DFT results

a 6-layer stack of WS2 in AbA BcB CaC AbA BcB CaC stacking, sites lettered from the bottom, anions in capitals; optB86b-vdW (remark: not checked against measurements); vacuum-aligned VBM (upper-side vacuum) -5.418 eV; CBM energy referenced to the top-surface vacuum level -4.407 eV